Sr2LaNbO6 (Fm-3m, cubic) by r2SCAN+D3(BJ)-ATM (remark: without LO-TO splitting) => maximum zone-center phonon frequency (no LO-TO splitting) 850 1/cm